Compound & Symmetry & Case & Theory & Remark & Result & experimental value \\
\hline
BaNiCu2 & R3m & -2% biaxial strain in the (0001) plane & HSE06 & - & electronic density of states near the Fermi level (within about 0.2 eV) 0.382 states/eV per atom; average electron speed at the Fermi level 6.635 10⁵ m/s & - \\
HfW2O8 & P-3m1 & - & vdW-DF2 & - & effective mass of electrons 0.89 m_e & - \\
FeAg2 & Pnma & - & GGA-PBEsol & - & V/N 15 Å3/atom & - \\
Cd2WNbN4 & P-6m2 & - & revTPSS & - & electronic density of states near the Fermi level (within about 0.2 eV) 0.352 states/eV per atom & - \\
WTi2IrO8 & Cmm2 & pressurized to 20 GPa & r²SCAN & - & V/N 10 Å3/atom & - \\
CuNiO2 & Pmmm & - & optPBE-vdW & - & electronic density of states near the Fermi level (within about 0.4 eV) 0.552 states/eV per atom & - \\
CsLiZnTe2 & I-4m2 & - & r²SCAN & without LO-TO splitting & maximum zone-center phonon frequency (no LO-TO splitting) 330 cm⁻¹ & - \\
SnGe4Se3Te2 & I4mm & +1% biaxial strain parallel to (110) & GGA-PBEsol & doubtful: the gap is so narrow that the bands may be inverted & effective mass of electrons 0.13 m_e & - \\
monoclinic benzene (C6H6) & P21/c & -1.5% biaxial strain in the (001) plane & PBEsol+D3(BJ) & - & effective mass of electrons 1.58 m_e & - \\
C3H6N8O6 & P-1 & pressurized to 2 GPa & rVV10 & doubtful: the cell isn't fully relaxed & lowest q = 0 optical phonon frequency ν_opt (minus sign if imaginary) 42.33 cm⁻¹ & - \\
Co5Ni3Pt2 & Amm2 & [010]–[001] shear strain: +2.25% & r²SCAN & - & net spin moment 1.3 μB per atom & - \\
SrVSb2 & R-3m & - & MACE-MPA-0 (machine-learned potential) & doubtful: it relaxed to a cell whose proportions differ from the given one's by over 8% & lowest q = 0 optical phonon frequency ν_opt (minus sign if imaginary) 104.1 cm⁻¹ & - \\
MoW3S7Te & P3m1 & - & SCAN+rVV10 & - & V/N 19 Å3/atom & - \\
RbNiO6I & P312 & - & LDA+U & - & V/N 15 Å3/atom & - \\
Cu2SnTe3 & Imm2 & at 3 GPa & r²SCAN+D3(BJ) & - & electronic density of states near the Fermi level (within about 0.2 eV) 0.069 states/eV per atom & - \\
CrRh2Sn & Fm-3m & - & optB86b-vdW & doubtful: it includes the strain energy of another functional's geometry & ΔH_f -0.2 eV per atom & - \\
IrCuAl2 & Cmme & -0.8% [010] uniaxial strain & r²SCAN & - & electronic density of states near the Fermi level (within about 0.2 eV) 0.077 states/eV per atom; strain energy 0.825 meV/atom; uniaxial normal stress (compression negative) -2.516 GPa & - \\
Mg3TeSe2 & Immm & - & GGA-PBEsol & - & k at 193 nm 2.656 & - \\
Ne & Im-3m & +3% equibiaxial strain in (001), other strain components zero & TASK & - & effective mass of electrons 0.78 m_e & unstrained Ne (solid, Fm-3m): electron mass 0.5 m_e (from Wannier series of Xe impurity, impurity exciton spectra) \\
Ir8Ag & I4/mmm & - & HSE06 & - & ΔH_f 0.4 eV per atom & - \\
TaN & P6_3mc & - & GGA-PBEsol & doubtful & average electron speed at the Fermi level 3.056 10⁵ m/s & - \\
C12H16Cl4N2O6Pt & P-1 & pressurized to 4 GPa & HSE06+D3(BJ) & - & lowest q = 0 optical phonon frequency ν_opt (minus sign if imaginary) 57.02 cm⁻¹ & - \\
Ru3CoAgAl4 & Fmm2 & - & r²SCAN & - & spin polarisation of the electronic states near the Fermi level -4.37 %; largest local spin magnetic moment μ_spin 2.115 μ_B & - \\
Be2Ge2PSbAs2 & Pm & P1 ordering, 50% unlike pairs & HSE06 & doubtful: it includes the strain energy of another functional's geometry & configurational energy (C2 ordering taken as zero) 65.29 meV/atom & - \\